At the SevenNet-l3i5 (machine-learned potential) level, Cr3Fe3Sn2 (Amm2) shows a V/N of 14 Å³/atom.